Simulation summary

Formula & System & Theory & Shortest bond from adsorbate H to surface Zr [Å] & Shortest bond from adsorbate Al to surface O [Å] & Largest change in Al-H bond length on adsorption [Å] & Largest change in Al-C bond length on adsorption [Å] \\
\hline
AlHMe2 adsorbed on bare monoclinic ZrO2(-111) & molecular adsorption, coverage 0.75 nm⁻² & r2SCAN+rVV10 & 2.07 & 1.79 & 0.121 & 0.051 \\